Simulation summary

Q: What does r²SCAN give for substitutional carbon on the gallium site (C_Ga) in zincblende gallium arsenide (#216) (charge state +1)?
A: The displacement of C from the lattice site is 0.00 Å.

Q: What does rev-vdW-DF2 give for layer of N adatoms on the (110) surface of CoAl with mixed Al-Co termination (simulation cell of 0.91 nm² in the surface plane) (remark: not checked against measurements; the surface itself rearranges; lies above a mixture of thinner and denser layers in rev-vdW-DF2)?
A: The mean formation energy per adsorbate (8.8 per nm², against N2(g)) is -0.26 eV.

Task: estimate the r²SCAN result for interstitial Ge in zinc-blende SiGe (F-43m) (an ordered alloy, net spin 1 μB at charge +1 and 0 μB at charge 0, in a metastable form at charge +1) (remark: one charge is never the lowest (negative U); the same atoms are lower as another defect; one vibration describes it poorly; one charge would lose its carrier to a band; such barriers missed their lab check, and real ones can be far lower).
Answer: classical capture barrier from the configuration-coordinate curves (hole capture at charge 0) 0.11 eV

Task: estimate the ωB97X-D3(BJ) result for gaseous TaF4Cl⁺ (doublet, cation of: chlorotetrafluorotantalum).
Answer: zero-point energy 0.275 eV, lowest harmonic wavenumber 37 cm-1 and highest harmonic wavenumber 792 cm-1

Task: estimate the r²SCAN result for a Ga atom (bonded to 4 O; to 5 O without the defect; 2.57 Å from the defect) at an O vacancy holding two H (charge +2; as one H on metal and a hydroxyl; the missing O was bonded to 1 In and 2 Ga; nearest metals In at 2.0 Å, Ga at 2.2 Å, Ga at 2.2 Å, Ga at 3.2 Å and In at 3.3 Å) in non-crystalline In-Ga oxide of metal composition In:Ga = 1:1 (remark: not checked against measurements; a learned potential made the glass; the structure isn't a minimum in HSE06; without the cell's charged background, about 0.2 eV higher per unit of positive charge; with the core hole its sign may differ).
Answer: initial-state Ga 1s binding-energy shift (relative to its element's mean in the defect-free film) 0.52 eV and initial-state Ga 1s binding-energy shift (relative to the same atom without the defect) 0.50 eV

Q: What does B2GP-PLYP-D3(BJ)//ωB97X-D3(BJ) give for the gas-phase dissociation Zr(NMe2)(OH)3 → Zr(NMe2)(OH)2 + OH (remark: not checked against measurements)?
A: The bond dissociation energy at 0 K is 5.35 eV.

Task: estimate the ωB97M-V//ωB97X-D3(BJ) result for gaseous VCl3I⁺ (singlet, cation of: trichloroiodovanadium).
Answer: electronic energy of the triplet relative to the singlet 0.55 eV

Task: estimate the transition-state theory on ωB97M-V//r2SCAN+rVV10 result for the reaction N-H* + HfCp2Cl2 → N-Hf(C5H5)2Cl* + HCl (HfCp2Cl2 = dichlorobis(cyclopentadienyl)hafnium) on non-crystalline Si3N4 with 4.3 surface NH2 and 4.3 surface NH per square nanometer (at a gas pressure of 10 Pa, in a 1.16 nm² simulation cell) (remark: r2SCAN+rVV10 missed its lab check on sticking probabilities; its edge-sharing tetrahedra may be unusually reactive; one patch of a glass that a learned potential made; the adsorbed and transition states count from slightly different forms of the surface; the slab has a lower form).
Answer: Arrhenius activation energy of the reaction from the adsorbed state (250 °C) 0.96 eV and log10 of the rate constant of the reaction from the adsorbed state in s⁻¹ (250 °C) 2.2

Q: What does r2SCAN + Landauer transport give for the asymmetric 48.9° grain boundary (1 -4 0)/(-10 -2 7) (Σ51) in fcc Al (remark: this method missed its lab check)?
A: The specific resistance is 0.407 fΩ m², the mean electron reflection probability (incident from the (1 -4 0) grain) is 38.2 %, the mean electron reflection probability (incident from the (-10 -2 7) grain) is 35.2 % and the Landauer conductance per area is 0.9015 ×10¹⁵ S/m².

Task: estimate the r²SCAN result for an O atom (bonded to 3 In; 2.98 Å from the defect) at an O vacancy holding one H (charge +1; as H on metal; the missing O was bonded to 1 In and 2 Zn; nearest metals In at 1.8 Å, Zn at 2.1 Å, Zn at 2.7 Å, In at 3.6 Å and In at 3.6 Å) in amorphous In-Zn oxide (In:Zn = 5:1) (remark: such values missed their lab check; a learned potential made the glass).
Answer: quadrupole coupling C_Q of ¹⁷O 5.58 MHz and field-gradient asymmetry η 0.35

Q: What does PBEsol ΔSCF on HSE06 geometries give for a Si atom (bonded to 2 O at 1.59 to 1.63 Å and 2 N at 1.72 to 1.78 Å; 2.5 Å from the defect's centre; 1.5 Å into the amorphous Si4O5N2 from the interface) at a Si dangling bond (backed by two N and one O) (charge +1; 1.4 Å into the amorphous Si4O5N2 from the interface) in a stack of Si4O5N2/Si(001) interface (remark: atoms' shifts narrowly missed their lab check; one small model of the interface; the frozen core made Si's shifts 12% too large in test molecules; includes this model's interface dipole)?
A: The core-level Si 2p binding-energy shift (relative to the mean line inside the Si without the defect) is 3.82 eV, the initial-state part of the Si 2p shift (relative to the mean line inside the Si without the defect) is 2.29 eV and the final-state (screening) part of the Si 2p shift (relative to the mean line inside the Si without the defect) is 1.53 eV.

Task: estimate the DD-r2SCAN result for substitutional magnesium on the hafnium site (Mg_Hf) in monoclinic hafnium oxide (overall spin moment 2 μB when the defect charge is +2, 1 μB when it is +1) (remark: the same atoms are lower as another defect; such values missed their lab check).
Answer: vertical emission energy if radiative (electron capture at charge +2) 4.59 eV